We ran r2SCAN+rVV10 on La1 Sc1 Se2 [P4/mmm] and found that its ΔE$_{f}$ is -1.91 eV per atom.